Computed values

ZnMnP2O7 (P-1) by r²SCAN+U => net moment 0.00 μB per atom
BaPtAuZn2 (I4mm) by DFT-r2SCAN => absorption of a small sphere in water (400 to 700 nm) 23 μm²/μm³, absorption of a small sphere in water (700 to 1350 nm) 6.0 μm²/μm³
Ac2BrF5 (Immm) by r²SCAN shifted to the HSE06 gap => refractive index at 589 nm (along a) 1.69, refractive index at 589 nm (along b) 1.64, refractive index at 589 nm (along c) 1.70
Cd2V2O7 (C2/m) by DFT-r2SCAN => distance to the next valence band 0.19 eV
V2Mo2O11 (R-3m) by r²SCAN+rVV10 => elastic constant (C11) 181 GPa, elastic constant (C12) 89.4 GPa, elastic constant (C13) 35.2 GPa, elastic constant (C33) 54.5 GPa, elastic constant (C44) 24.2 GPa, elastic constant (C14) -10.6 GPa
LiTiF5 (C2/c) by DFT-HSE06 => computed band gap 6.38 eV
K2GeSi6O15 (Cc) by DFT-r2SCAN => mean Bader basin volume (K) 20.9 Å³, mean Bader basin volume (Ge) 5.8 Å³, mean Bader basin volume (Si) 2.7 Å³, mean Bader basin volume (O) 16.9 Å³
cobalt ditelluride (CoTe2) (P-3m1) by r²SCAN+rVV10 => plasma frequency 4.62 eV, rms Fermi velocity 6.44 ×10⁵ m/s, resistivity times mean free path 15.2 ×10⁻¹⁶ Ω m², lowest plasma frequency 3.40 eV, highest plasma frequency 5.13 eV, resistivity times mean free path along best axis 12.2 ×10⁻¹⁶ Ω m²